We ran PBEsol+DMFT on SnMnF6 (P-1) and found that its long-time d-shell moment in the paramagnet (maximum over sites) is 4.903 Bohr magnetons and its max. instantaneous d moment is 4.913 Bohr magnetons.

When ZnFeSr2O6 (Fm-3m) (at 6 GPa) is calculated with PBEsol+DMFT, the long-time d-shell moment in the paramagnet (maximum over sites) is 2.864 Bohr magnetons and the max. instantaneous d moment is 3.134 Bohr magnetons.

When Ti2ScN (P63/mmc) (on the lattice of Zr2ScN) is calculated with PBEsol+DMFT, the long-time d-shell moment in the paramagnet (maximum over sites) is 0.204 Bohr magnetons, the max. instantaneous d moment is 1.580 Bohr magnetons and the m*/m_band is 1.138.

When ZrV2S4Te2 (P-3m1) (on the lattice of Hf2ZrS4Te2) is calculated with PBEsol+DMFT, the long-time d-shell moment in the paramagnet (maximum over sites) is 1.405 Bohr magnetons, the max. instantaneous d moment is 2.186 Bohr magnetons and the m*/m_band is 2.639.